Computed values

r2SCAN+rVV10 gives YK$_2$RbCl$_6$ (R3) an effective hole mass parallel to the ab plane of 29 mₑ and a hole effective mass along the c axis of 35 mₑ.
r2SCAN+U+rVV10 predicts that Cs2MnCl2F2 (I4/mmm) has an effective hole mass parallel to the ab plane of 27 mₑ and a hole effective mass along the c axis of 28 mₑ.
r2SCAN+U predicts that MoGaCa$_2$O$_6$ (P2$_1$/c) has an effective mass of holes at 23° to the ab-plane normal of 4.8 mₑ, a hole effective mass at 12° from [10$\bar{1}$] of 9.5 mₑ and an effective mass of holes in the b direction of 9.9 mₑ.
DFT (r2SCAN) gives Cd$_3$Ca$_2$O$_5$ (C2/m) an effective mass of holes in the b direction of 0.70 mₑ, a hole effective mass at 22° from [101] of 5.2 mₑ and a hole effective mass at 22° from [10$\bar{1}$] of 29 mₑ.
r2SCAN+rVV10 predicts that MgAg$_3$Rb$_3$Cl$_8$ (R$\bar{3}$m) has an effective hole mass parallel to the ab plane of 4.1 mₑ and a hole effective mass along the c axis of 9.0 mₑ.
r2SCAN+rVV10 gives BaLa2Se4 (I-42d) an effective hole mass parallel to the ab plane of 0.74 mₑ and a hole effective mass along the c axis of 5.4 mₑ.
DFT (r2SCAN) predicts that Ta$_2$GaF$_{11}$ (Ibam) has a hole effective mass along the c axis of 1.5 mₑ, an effective mass of holes in the b direction of 3.2 mₑ and a hole effective mass along a of 5.1 mₑ.
r2SCAN+rVV10 predicts that MgBa$_2$Cl$_6$ (P2$_1$/c) has a hole effective mass at 15° from the a axis of 1.4 mₑ, an effective mass of holes in the b direction of 6.4 mₑ and an effective mass of holes at 15° to the ab-plane normal of 9.2 mₑ.